Simulation summary

compound & case & functional & remark & ¹¹⁵In NMR quadrupolar coupling parameter C_Q [MHz] \\
\hline
low-density amorphous InGaZnO4 (5.24 g/cm³) & In atom (bonded to 6 O; 2.99 Å from the defect) at interstitial H (charge -1; as a hydroxyl; nearest metals Zn at 2.4 Å, In at 2.6 Å, In at 3.0 Å, Ga at 3.2 Å and Ga at 3.2 Å) & HSE06 on r²SCAN geometries & such values missed their lab check, which had only other elements; a learned potential made the glass; metals trap two of the electrons, and in HSE06 such forms are almost never as stable as charge +1; includes a lasting rearrangement of the glass & -327 \\